Simulation summary

crystal; symmetry; system; theory; result; experiment
Al1 B2 Lu1 O6; R3̄; neutral O-site vacancy (V_O), O-rich growth conditions; r²SCAN; defect formation energy 6.98 eV; -
Pd2 Se4 U1; I4₁/a; -; r²SCAN; energy of formation -0.88 eV/atom; -
O5 Ta2; C2/c; -; r²SCAN; "density 6.84 g/cm³; energy above competing phases 107 meV/atom; cohesive energy 7.29 eV/atom"; O5 Ta2 (phase not stated): density = 8.2 g/cm³ (printed as specific gravity), cohesive energy = 7.16 eV per atom (atomization enthalpy at 298 K, from measured heats, thermochemical cycle)
Hf2 Ir1 Mn1; Amm2; (110)-oriented surface; r²SCAN; surface energy 1.89 J/m2; -